| Crystal | Space group | Method | Density of states within about 0.2 eV of the Fermi energy [states/eV per atom] |
|---|---|---|---|
| TiNiSb | P63mc | vdW-DF3-opt2 | 0.724 |